Simulation summary

- KCdInCl6 [P312]: PBEsol G_VRH 6.98 GPa, polycrystalline Young's modulus (Hill) 18.43 GPa, second-order elastic constant C11 37.92 GPa, second-order elastic constant C12 20.22 GPa, second-order elastic constant C13 11.48 GPa
- ZrNbSi2Bi2 [P4mm], +2.4% uniaxial strain along [001]: r2SCAN length of lattice vector a 3.745 Å, unit-cell edge length c 8.888 Å, mass density 8.767 g/cm^3, avg. NN distance rNN 2.793 Å, minimum distance from Si to its nearest neighbors 2.648 Å, maximum distance from Si to its first-shell neighbors 2.821 Å
- CaAg6Sn2 [P4/mmm]: MACE-MPA-0 (machine-learned potential) compression modulus 57 GPa
- KTiTe2 [R3m], on the lattice of KZrTe2: HSE06 maximum local spin moment 0.991 Bohr magnetons
- Pt4NiAg [P4/mmm], spins alternating (110) planes: PBEsol calculated band gap 0.00 eV
- Rb2NiBrCl2I [Amm2]: PBEsol formation energy from the elements -1.28 eV atom⁻¹
- α-Mg2V2O7 [P2_1/c]: PET-OMAD-S (machine-learned potential) (remark: without LO-TO splitting) highest-frequency Γ mode without LO–TO splitting 981 cm-1
- GaSeBr7 [Pc], +2% uniaxial strain along [100], other dimensions held: HSE06+D3(BJ) calculated band gap 3.16 eV
- Ga2AlN2P [Imm2], +1% biaxial strain in the (010) plane, other dimensions held: r2SCAN median ħω of optical transitions 6.232 eV, E_strained − E_unstrained 2.776 meV/atom, mean in-plane stress σ∥ (positive = tensile) 3.272 GPa
- MgZnSe2 [P3m1]: PBEsol reciprocal of the direction-averaged inverse hole effective mass 0.380 m₀
- TaMo15 [Pm-3m], +1% biaxial strain in the (001) plane: PBEsol DOS near EF (about ±0.4 eV) 0.608 states/eV per atom, mean in-plane stress σ∥ (positive = tensile) 5.371 GPa
- Ni2SiSe4 [Fd-3m]: WC volume per atom 18.5 Å³ per atom
- MnPtS2 [R-3m], spins alternating (11-20) planes: PBEsol DOS near EF (about ±0.4 eV) 0.796 states/eV per atom, maximum local spin moment 1.750 Bohr magnetons, total energy relative to the ferromagnetically initialized calculation 185.3 meV per Mn atom
- gray As, +2.4% biaxial strain in the (0001) plane: LDA+SOC calculated band gap 0.00 eV [expt.: unstrained As (amorphous): band gap 1.18 eV (300 K)]
- Mg2Hg2STe3 [R3m], on the lattice of Cd2Hg2STe3: HSE06 calculated smallest direct gap 0.173 eV
- CrV2MoO6 [R3], -2.4% biaxial strain in the (0001) plane, other dimensions held: HSE06 (remark: doubtful) maximum local spin moment 2.593 Bohr magnetons